Computed values

Ir6Al2B [Fm-3m], (311) surface; DFT-r2SCAN; workfunction: 5.1 eV
double perovskite Sr2NiUO6; HSEsol (remark: the magnetic order is undecided); magnetic moment per atom: 0.0 μB/atom
Sc2SeS2 [C2/m], temperature: 300, bands: hse06, carriers: holes, doping: 19; perturbation theory (r2SCAN); electronic relative permittivity ε_el provided to AMSET: 7.8
MgBe3Te4 [P-43m]; DFT-r2SCAN; magnetic moment per atom: 0.0 μB/atom